Calculated properties

Task: estimate the GGA-PBEsol result for AlCaSr₂ (#123).
Answer: V/N 37.5 Å³ per atom

Q: What does GGA-PBEsol give for B4NP2As (R3m)?
A: The K0 is 177 GPa.

Task: estimate the HLE17 result for Ba₂BiKO₅ (#71) ((010) in-plane biaxial strain of -3%, no out-of-plane cell relaxation).
Answer: calculated band gap 2.14 eV

Task: estimate the GGA-PBEsol result for Cr₃Pd₂ (#69).
Answer: calculated band gap 0.00 eV

Task: estimate the AM05+SOC result for FeOP (#14).
Answer: magnetic moment per atom 0.33 μB per atom

Q: What does HISS give for Cd₅MgS₄Se₂ (#8)?
A: The calculated lowest direct band-gap energy E_dir is 2.610 eV.

Task: estimate the r²SCAN result for Ti2MoCr (Fm-3m) (remark: not the ground state).
Answer: formation energy per atom -0.02 eV/atom

Task: estimate the DD-RSH-CAM+SOC result for BaPbTi2O6 (P4mm).
Answer: calculated lowest direct band-gap energy E_dir 4.463 eV